DFT results

1. a-InGaZnO4, O atom (neighbours Zn at 1.95 Å (which has 4 O), In at 2.18 Å (5 O), In at 2.21 Å (4 O), In at 2.26 Å (5 O); 3.16 Å from the defect) at an O vacancy (charge +1; the missing O was bonded to 2 In and 1 Zn; nearest metals In at 1.9 Å, In at 2.2 Å, Zn at 2.5 Å, Ga at 3.4 Å and Ga at 3.6 Å): r2SCAN meta-GGA (remark: a learned potential made the glass; this form is never the stable one in HSE06) integrated s spin density within the atom's PAW sphere 0.004 electrons, spin-up minus spin-down p occupancy of the atom's PAW sphere 0.036 electrons
2. amorphous In-Ga-O with In:Ga = 1:1, In atom (neighbours O at 2.05, 2.15, 2.17, 2.21 and 2.21 Å; nearest metal Ga at 2.96 Å; 4.2 Å from the defect) at an O vacancy (charge +1; the missing O was bonded to 2 In and 1 Ga; nearest metals In at 2.0 Å, In at 3.0 Å, Ga at 3.1 Å, Ga at 3.2 Å and Ga at 3.3 Å): LAK on r2SCAN geometries (remark: a learned potential made the glass; this form is never the stable one in HSE06) integrated s spin density within the atom's PAW sphere 0.002 electrons, spin-up minus spin-down p occupancy of the atom's PAW sphere 0.001 electrons, l = 2 spin population in the atom's PAW augmentation sphere 0.000 electrons